Calculated properties

DFT (r2SCAN) gives B2 CuZn a calculated density of 8.61 g/cm^3, an atomization energy per atom of 2.79 eV atom⁻¹ and a DOS at EF of 0.232 per eV per atom. Experimentally, it has a density of 8.32 g/cm³ (zhanghengite, calculated from X-ray cell).
DFT (r2SCAN) gives Ti2VCN2 in I4/mmm (spin-paired calculation) a calculated band gap Eg of 0.00 eV.
derived from the RPA on the volume (on r2SCAN's orbitals) predicts that SrTa2H6 in Fd-3m has a density (RPA) of 8.53 g/cm^3.
DFT (r2SCAN) predicts that the (0001) surface of BaSn2 in P-3m1 has a workfunction of 1.52 eV.
r2SCAN+rVV10 gives OsSb2O7 in P-1 a maximum local magnetic moment of 0.73 μB, a saturation magnetic polarisation Js of 0.00 T, an absolute spin polarisation at the Fermi level of 0.00 % and a min(E_non-FM) − EFM of -27 meV per magnetic atom.
r2SCAN+rVV10 predicts that Cr2CuAs2 in P3m1 has a formation energy of -0.29 eV atom⁻¹.
DFT (r2SCAN) predicts that rocksalt magnesium sulphide has a calculated density of 2.66 g/cm^3, an E_hull (compound itself excluded from the hull) of -842 meV/atom and an atomization energy per atom of 4.01 eV atom⁻¹. Experiment gives it a density of 2.7 g/cm³ and a cohesive energy of 185 kcal/mol (298 K).
DFT (r2SCAN) gives MgRu5 in C2 a calculated density of 9.85 g/cm^3, an E_hull (compound itself excluded from the hull) of 70 meV/atom, an atomization energy per atom of 5.50 eV atom⁻¹ and a DOS at EF of 0.78 per eV per atom.
DFT (r2SCAN) predicts that Mg3MoN4 in P-1 has a shear modulus G of 104 GPa and an elastic modulus (E) of 253 GPa.
the learned potential PET-OMATPES, at its own relaxed structure and not DFT's predicts that Ba2NiGe2P5 in C2 has a volume after relaxation with a machine learning potential of 25.03 A^3/atom, a formation energy from a machine learning potential at its own optimized geometries of -0.495 eV atom⁻¹ and a MLIP energy above competing phases (MLIP-relaxed structures) of 249 meV/atom.
hybrid DFT (HSE06) predicts that FeRuO4 in P21212 has a calculated band gap Eg of 1.50 eV.
r2SCAN+rVV10 gives AuNbSe4 in C2/m a volume of 23.6 A^3/atom.